Within r2SCAN+D3(BJ), SnI4 (tin(IV) iodide) [P-43m] is found to have a lowest optical phonon frequency at Γ (imaginary shown as negative) of 40.17 1/cm.